DFT results

Compound & Symmetry & Theory & Remark & Total-energy difference E − E(ordered Pmmm) [meV atom⁻¹] \\
\hline
Al1 Ga1 Mo4 W2 & P1, triclinic & r²SCAN+SOC & doubtful: it includes the strain energy of another functional's geometry & -1.107 \\